Simulation summary

MgO in Fm-3m, cubic, vacancy on O's site, charge state +2; DFT (PBEsol) (remark: a lower structure may have been missed; this charge state may not be the stable one); d(vac–Mg) for the 6 Mg atoms closest to the vacancy: 2.27 Å